DFT results

Crystal  System  Theory  Remark  Result
a 6-atom Mo cluster on α-cristobalite SiO2(101) with 2.4 OSiMe3 and 2.4 OH per nm²  lowest heaped or upright form  r²SCAN+rVV10  may include a change of the surface itself; an atom lies within the surface  shortest Mo-Mo distance in the cluster 2.16 Å; closest contact with a surface H atom 2.07 Å; total Bader charge of the cluster 0.41 e; μ_spin(cluster), Hirshfeld 0.0 Bohr magnetons; cluster adhesion energy referenced to the unrelaxed gas-phase cluster in its supported shape (positive means bound) 2.53 eV
Mo_3 adsorbed on NH-for-N substituted TiN(111) (the next N layer fully replaced by NH)  lowest-energy flat-lying configuration  r²SCAN+rVV10  an idealized termination  shortest Mo-Mo distance in the cluster 2.74 Å; closest contact with a surface N atom 1.95 Å; total Bader charge of the cluster 2.28 e; μ_spin(cluster), Hirshfeld 0.0 Bohr magnetons; cluster adhesion energy referenced to the unrelaxed gas-phase cluster in its supported shape (positive means bound) 5.82 eV
Mo_4 cluster on 1L-MoTe2  lowest-energy flat-lying configuration  r²SCAN+rVV10  the program warned about an electronic state  shortest Mo-Mo distance in the cluster 2.27 Å; closest contact with a surface Te atom 2.74 Å; total Bader charge of the cluster 0.63 e; μ_spin(cluster), Hirshfeld 0.2 Bohr magnetons; cluster adhesion energy referenced to the unrelaxed gas-phase cluster in its supported shape (positive means bound) 3.09 eV